Simulation summary

Formula, Space group, System, Functional, Remark, Result
alpha-GaN, -, "B_Ga–O_N, charge +1, Cs symmetry, local vibrational mode: the 10th highest of 10, in a phonon gap", r²SCAN, -, proportion of the vibrational mode's kinetic energy localised on the oxygen of the defect 0.38; kinetic energy fraction of the mode localised on the largest contributor of the 3 Ga neighbours at 1.93 Å from the defect O 0.10; kinetic energy fraction of the mode localized on the 2nd largest contributor of the 3 Ga neighbors at 1.93 Å from the defect O 0.09; 3rd largest fractional contribution to the mode kinetic energy among the 3 Ga neighbors 1.93 Å away from the O of the defect 0.09; angle between the c axis and the displacement of the defect O atom 71 deg
4H-SiC, -, "C_Si–Mg_Si, 4H polytype, charge +1, Cs symmetry, local vibrational mode: the 4th highest of 4, mostly of atoms other than the defect's C, in a phonon gap", r²SCAN, the ground state's spin is unsure, proportion of the vibrational mode's kinetic energy localised on the carbon of the defect 0.03
HfO2, Pca21, "Si on Hf's site next to Ta on Hf's site, charge +1, C1 symmetry, local vibrational mode: the highest of 3", r²SCAN, the structure may be metastable in r2SCAN, mode kinetic energy fraction on O at 1.67 Å from the defect's Si 0.39; proportion of the vibrational mode's kinetic energy localised on the silicon of the defect 0.25; mode kinetic energy fraction on O at 1.65 Å from the defect's Si 0.14; mode kinetic energy fraction on O at 1.70 Å from the defect's Si 0.14
cubic diamond (C), -, "Sn_C–C_i, charge -1, Cs symmetry, local vibrational mode: the highest of 5 found about its light atoms, mainly a stretch of C-C", r²SCAN, "the defect has a further local mode, which wasn't calculated", proportion of the vibrational mode's kinetic energy localised on the carbon of the defect 0.53; fractional contribution to the mode kinetic energy from one C neighbor 1.32 Å from the defect's C 0.41; fractional contribution to the mode kinetic energy from one C neighbor 1.37 Å from the defect's C 0.05; angular deviation from ⟨100⟩ of the motion of the carbon atom in the defect 25 deg